Computed values

We ran r2SCAN+rVV10 on a surface O atom (bonded to N of the adsorbate; 2.1 Å above the adsorbate-free surface's top heavy atom) beside reacted NF3 (split into NO (with O from the slab, with no bond to the surface) and 3 × F (on Zr)) on hydroxyl-covered monoclinic ZrO2(-111) with a bridging OH density of 4.5 × 10¹⁴ cm⁻² (coverage 0.75 per nm²) (remark: other products may be lower) and found that its substrate–adsorbate bond distance d(O–N) is 1.10 Å.
When an N atom (bonded to 2 C and Zr; one of 2 alike) of intact adsorbed Zr(NMe2)4 on amorphous HfO2 with 6.7 OH groups/nm² (coverage 0.84 per nm²) is calculated with PBEsol ΔSCF on r2SCAN+rVV10 geometries (remark: its lab check passed, but had no case like this; one small patch, and a learned potential made the glass; at best metastable, as a reacted form is lower; a bond of the surface opens), the N 1s BE (vs. E_vac of the adsorbate-free surface, one-point calibration to experiment) is 402.31 eV.
When the reaction Al(N(CH3)2)F* → AlF* + N(CH3)2* on Al-terminated Al3Ti(110) is calculated with harmonic transition-state theory on rev-vdW-DF2 (remark: this method missed its lab check on barriers), the log10(k_f/s⁻¹) at 200 °C is 3.6, the log10(k_f/s⁻¹) at 300 °C is 5.3, the log10(k_f/s⁻¹) at 400 °C is 6.5 and the log10 of the backward rate constant in site⁻¹ s⁻¹ at 300 °C and unit coverages is 8.5.
We ran rev-vdW-DF2//r2SCAN+rVV10 on the etch step *GaF2 + HF(g) → *GaF2-F + H (on 1 O) (HF splitting its H-F bond; once the site has reacted with 2 HF) on bare a-InGaZnO4 slab (1.16 nm² cell) (remark: not checked against measurements; a surface atom is also pulled from its site; one patch of a glass that a learned potential made; other bonds change too; the product isn't quite the equation's) and found that its reaction energy referenced to the separated reactants is -0.51 eV.